Computed values

Formula, Symmetry, Case, Method, "on-site magnetic moment of S in the +2 charge state, integrated over the PAW sphere [μ_B]", "on-site magnetic moment of S in the 0 charge state, integrated over the PAW sphere [μ_B]"
CaF2, Fm-3m, S on F's site, r²SCAN, 0.50, 0.51